AgGa2Se4 (P-42m)
functional: r²SCAN+rVV10
electronic density of states at the Fermi level N(EF): 0.48 per eV per atom

La2RhGa2 (C2/m)
functional: DFT (r2SCAN)
electronic density of states at the Fermi level N(EF): 0.79 per eV per atom

Mg3Zn2In (P4/mmm)
functional: DFT (r2SCAN)
electronic density of states at the Fermi level N(EF): 0.33 per eV per atom

Ni2Rh6Pt (C2/m)
functional: DFT (r2SCAN)
electronic density of states at the Fermi level N(EF): 1.28 per eV per atom

Ba2AuGa3 (Fmmm)
functional: DFT (r2SCAN)
electronic density of states at the Fermi level N(EF): 0.57 per eV per atom

DyCuPb (P63/mmc)
functional: DFT (r2SCAN)
electronic density of states at the Fermi level N(EF): 0.29 per eV per atom

Zr2Ti5Ni2Al (P4/mbm)
functional: DFT (r2SCAN)
electronic density of states at the Fermi level N(EF): 0.88 per eV per atom

Ba4SrBi3O12 (Im-3m)
functional: DFT (r2SCAN)
electronic density of states at the Fermi level N(EF): 0.14 per eV per atom

Y2NiSb (Pnma)
functional: DFT (r2SCAN)
electronic density of states at the Fermi level N(EF): 0.76 per eV per atom

Y2PdGe6 (Amm2)
functional: DFT (r2SCAN)
electronic density of states at the Fermi level N(EF): 0.23 per eV per atom

Mg2CoNi2Zn5 (P4/mbm)
functional: DFT (r2SCAN)
electronic density of states at the Fermi level N(EF): 0.31 per eV per atom

Rh3SnH (Pm-3m)
functional: DFT (r2SCAN)
electronic density of states at the Fermi level N(EF): 0.51 per eV per atom

FrAmPo2 (R-3m)
functional: r²SCAN+rVV10
electronic density of states at the Fermi level N(EF): 0.84 per eV per atom

antiperovskite Sc3AlC (Pm-3m)
functional: DFT (r2SCAN)
electronic density of states at the Fermi level N(EF): 0.094 per eV per atom

CaScAl4 (F-43m)
functional: DFT (r2SCAN)
electronic density of states at the Fermi level N(EF): 0.54 per eV per atom

MnCoGe (P3m1)
functional: DFT (r2SCAN)
electronic density of states at the Fermi level N(EF): 0.35 per eV per atom

YPd2Sn2 (I4/mmm)
functional: DFT (r2SCAN)
electronic density of states at the Fermi level N(EF): 0.49 per eV per atom

LaCo3SiB (P6/mmm)
functional: DFT (r2SCAN)
electronic density of states at the Fermi level N(EF): 0.33 per eV per atom

AgGa4Bi (C2/m)
functional: DFT (r2SCAN)
electronic density of states at the Fermi level N(EF): 0.29 per eV per atom

Y6Cu5Au (Cmmm)
functional: DFT (r2SCAN)
electronic density of states at the Fermi level N(EF): 0.53 per eV per atom

CaPt2Zn4 (P42/mnm)
functional: DFT (r2SCAN)
electronic density of states at the Fermi level N(EF): 0.29 per eV per atom

Ca2Pd4AgAs3 (P-4m2)
functional: DFT (r2SCAN)
electronic density of states at the Fermi level N(EF): 0.51 per eV per atom

CeU3O8 (Cmmm)
functional: r²SCAN+U
electronic density of states at the Fermi level N(EF): 0.088 per eV per atom

Sc2Rh6P (Fm-3m)
functional: DFT (r2SCAN)
electronic density of states at the Fermi level N(EF): 0.79 per eV per atom